DFT results

Q: What does BEEF-vdW give for the (110) face of MgAg8Sn2 [C2/m] (slab thickness = 11.8 Å)?
A: The density of states within about 0.2 eV of the Fermi level is 0.351 states/eV per atom.

Task: estimate the DFT (PBEsol) result for CoSn8 [P31m].
Answer: lattice constant a 7.996 Å and lattice constant c 3.962 Å

Task: estimate the HSEsol result for a two-dimensional structure of ZnPS3.
Answer: electron affinity 3.06 eV

Q: What does DFT-LDA give for the (100) face of PoGa2Se4 [I4/m] (slab thickness = 7.5 Å)?
A: The electron affinity is 4.41 eV.

Q: What does EAM (force field) give for the (100) face of Co2Pt [C2/m] (slab thickness = 3.9 Å)?
A: The surface energy is 2.88 J/m².

Q: What does SevenNet-l3i5 (machine-learned potential) give for MgRuRhSi [F-43m]?
A: The shear modulus (Hill average) is 49.45 GPa, the Young's modulus (Hill average) is 136.4 GPa, the elastic constant C11 is 268.0 GPa, the elastic constant C12 is 148.3 GPa, the elastic constant C44 is 43.52 GPa and the Poisson's ratio (Hill average) is 0.379.

Task: estimate the HSE06 hybrid DFT result for Zn substituting for Pd in Nb2Pd4InGa [Pmmm] (1 in 16).
Answer: density of states within about 0.4 eV of the Fermi level 0.516 states/eV per atom

Q: What does r2SCAN meta-GGA give for CaZnGe [P-6m2]?
A: The density of states within about 0.2 eV of the Fermi level is 0.229 states/eV per atom.